DFT results

compound & space group & system & method & result \\
\hline
LuVO4 & C2/c & Pt substituting for Lu, 1 in 4 & WC & calculated gap between filled and empty levels 0.432 eV \\
O2Si & C2, No. 5 & vanadium at the Si position (site 4 of 4), 5% V doping & DSH & calculated gap between filled and empty levels 8.570 eV; net spin moment of the cell 1 μB; largest spin moment on one atom 0.826 μB \\
AgBaBi & P63/mmc, No. 194 & Cs_Ba center, on 1 of 8 sublattice sites & DFT (r2SCAN) & calculated gap between filled and empty levels 0.000 eV \\
Bi3SbSc2Te9 & P1, No. 1 & neutral V_Bi center (site 1 of 3), 30-atom host supercell & rVV10 & calculated gap between filled and empty levels 0.000 eV \\